Calculations on the (101̄0) surface of rhombohedral intermetallic LaIr₂PdAl₄ (R3̄m) (t_film = 3.7 Å) with DFT-HSE06 yield a calculated band gap of 0.00 eV.

Calculations on tetragonal scandium titanium nitride Sc₄TiN₅ (I4/mmm) with HSEsol yield a density of states within about 0.2 eV of the Fermi energy of 0.122 states/eV per atom.

With vdW-DF2, we obtain for Sb_Ta (site 4 of 4) in a sheet of tantalum tungsten selenide Ta₄WSe₁₀ (1 out of 8) a density of states within about 0.4 eV of the Fermi energy of 0.450 states/eV per atom.

Calculations on triclinic iron germanide FeGe₃ (P1̄) with r2SCAN+rVV10 yield a calculated HOMO-LUMO energy gap ΔEHL of 0.000 eV.

Calculations on the (100) surface of tetragonal zirconium manganese boride ZrMn₂B₂ (I4/mmm) (t_film = 11.8 Å) with DFT-HSE06 yield a calculated band gap of 0.00 eV.

Calculations on monoclinic intermetallic Ru₅Rh (Cm) with DFT-HSE06 yield a calculated band gap of 0.00 eV.

With MACE-MPA-0 (machine-learned potential), we obtain for V_Ge (q = 0) (site 2 of 4) in rhombohedral titanium platinum nickel germanide Ti₄Pt₃NiGe₄ (R3m) (supercell size: 36 atoms, reference: pure elements) a ΔEf of 3.02 eV.

Calculations on monoclinic aluminum vanadium oxide Al₃VO₆ (Cm) with DFT-HSE06 yield a magnetic moment per atom of 0.20 μB/atom.

With vdW-DF2, we obtain for Ir_Sc in trigonal scandium carbide Sc₂C (P3̄m1) (1 out of 18) a substitution energy E_sub of 0.40 eV.

With DFT-r2SCAN, we obtain for Au_Ge in post-perovskite MgGeO₃ (1 out of 6) a total spin moment per cell of 1 Bohr magnetons and a maximum atom-resolved spin moment of 0.392 Bohr magnetons.

Calculations on the (100) surface of tetragonal intermetallic Fe₄Co₅ (I4/mmm) (t_film = 8.4 Å) with DFT-PBEsol yield a density of states within about 0.2 eV of the Fermi energy of 0.920 states/eV per atom, a spin polarization around the Fermi energy of -64.78 % and a maximum atom-resolved spin moment of 2.920 Bohr magnetons.

Calculations on the (001) surface of tetragonal intermetallic Pt₄NiCu₄ (I4/mmm) (t_film = 5.5 Å) with EAM (force field) yield a specific surface energy of 2.33 J m-2.

With r2SCAN+SOC, we obtain for monoclinic tantalum niobium molybdenum phosphide TaNbMoP₃ (Cm) (remark: doubtful: it includes the strain energy of another functional's geometry) a formation energy of -0.92 eV atom⁻¹.

Calculations on V_Si (q = 0) (site 3 of 5) in trigonal MoSi₅C₆ (P3m1) (supercell size: 48 atoms, reference: pure elements) with PET-MAD-S 1.6 (machine-learned potential) yield a ΔEf of 7.52 eV.

With vdW-DF-cx, we obtain for Br_Te in tetragonal copper cobalt telluride CuCo₂Te₄ (I4₁/amd) (1 out of 16) a density of states within about 0.4 eV of the Fermi energy of 0.523 states/eV per atom.

With DFT-PBEsol, we obtain for V_Se (q = 0) (site 1 of 5) in a sheet of NbMo₂SSe₅ (27-atom supercell) (remark: doubtful) an electron work function of 5.35 eV.